Computed values

Q: What does r²SCAN give for NaCoGeO4 [P2/m]?
A: The shear modulus is 66 GPa and the elastic modulus (E) is 164 GPa.

Task: estimate the r²SCAN result for MgTi2Pd2 [I4/mmm, no. 139].
Answer: shear modulus 53 GPa and elastic modulus (E) 139 GPa

Task: estimate the r²SCAN result for V3WMn8Al2Si2 [P4/mmm, no. 123].
Answer: shear modulus 75 GPa and elastic modulus (E) 188 GPa

Q: What does r²SCAN give for CrPt3 [P6_3/mmc, no. 194]?
A: The shear modulus is 65 GPa and the elastic modulus (E) is 178 GPa.

Q: What does r2SCAN+rVV10 give for TaO2F (tantalum dioxyfluoride) [P4/mmm, no. 123]?
A: The shear modulus is 97 GPa and the elastic modulus (E) is 250 GPa.

Task: estimate the r²SCAN result for VFe2Co [Fm-3m, no. 225].
Answer: shear modulus 102 GPa and elastic modulus (E) 253 GPa

Task: estimate the r2SCAN+rVV10 result for CsMg3CdBi3 [Pmm2].
Answer: shear modulus 15.5 GPa and elastic modulus (E) 38.4 GPa

Q: What does r²SCAN give for LiHfCo2H6 [Fm-3m, no. 225]?
A: The shear modulus is 65 GPa and the elastic modulus (E) is 171 GPa.

Task: estimate the r²SCAN result for LiZrSn [P6_3/mmc, no. 194] (spin polarization neglected).
Answer: shear modulus 60 GPa and elastic modulus (E) 146 GPa

Task: estimate the GGA-PBE result for perovskite gadolinium chromite.
Answer: shear modulus 89.7 GPa and elastic modulus (E) 232 GPa

Task: estimate the r²SCAN result for LaRu3B2 [P6/mmm].
Answer: shear modulus 103 GPa and elastic modulus (E) 268 GPa

Task: estimate the r²SCAN result for LiIrB [P6_3/mmc, no. 194] (spin polarization neglected).
Answer: shear modulus 29 GPa and elastic modulus (E) 80 GPa

Q: What does r²SCAN give for EuNbB4 [Cmmm, no. 65]?
A: The shear modulus is 150.6 GPa and the elastic modulus (E) is 354 GPa.

Task: estimate the GGA-PBE result for HfOS (hafnium oxysulfide) [P2_13, no. 198].
Answer: shear modulus 57.7 GPa and elastic modulus (E) 152 GPa

Task: estimate the r2SCAN+rVV10 result for TlTmTe2 [P6_3/mmc, no. 194].
Answer: shear modulus 18.8 GPa and elastic modulus (E) 48.2 GPa

Task: estimate the GGA-PBE result for VReB [Cmcm, no. 63].
Answer: shear modulus 186 GPa and elastic modulus (E) 465 GPa

Q: What does r²SCAN give for AlVO4 (aluminum vanadate) [F-43m, no. 216]?
A: The shear modulus is 25 GPa and the elastic modulus (E) is 69 GPa.

Task: estimate the GGA-PBE result for MnP-type vanadium monosulfide.
Answer: shear modulus 81.2 GPa and elastic modulus (E) 206 GPa

Task: estimate the r²SCAN result for Ta5Re3Ni4 [P4/mmm, no. 123].
Answer: shear modulus 124 GPa and elastic modulus (E) 323 GPa

Q: What does r²SCAN give for TaVW2 [F-43m, no. 216]?
A: The shear modulus is 70 GPa and the elastic modulus (E) is 191 GPa.

Q: What does r²SCAN give for ZrCoGa [P-62m, no. 189]?
A: The shear modulus is 73 GPa and the elastic modulus (E) is 187 GPa.

Task: estimate the r²SCAN result for Ti3AuC2 [P63/mmc].
Answer: shear modulus 93 GPa and elastic modulus (E) 240 GPa

Task: estimate the r²SCAN result for Na2CdSn [P63/mmc].
Answer: shear modulus 20.6 GPa and elastic modulus (E) 49 GPa

Q: What does r²SCAN give for CaCo4B4 [P42/n]?
A: The shear modulus is 130 GPa and the elastic modulus (E) is 322 GPa.